Calculated properties

With DFT-r2SCAN, we obtain for an O atom (bonded to 2 In and 2 Zn; 3.53 Å from the defect) at an O vacancy holding one H (charge +1; as H on metal; the missing O was bonded to 1 In, 1 Ga and 1 Zn; nearest metals In at 2.1 Å, Zn at 2.4 Å, Ga at 3.3 Å, In at 3.5 Å and Zn at 3.7 Å) in amorphous InGaZnO4 of low density (5.24 g/cm³) (remark: not checked against measurements; a learned potential made the glass; includes a lasting rearrangement of the glass; without the cell's charged background, about 0.2 eV higher per unit of positive charge; with the core hole its sign may differ) an initial-state contribution to the O 1s binding energy shift from the average over O atoms in the defect-free film of -0.11 eV and a ΔE_B(O 1s, initial state) with respect to the same site in the defect-free cell of -0.57 eV.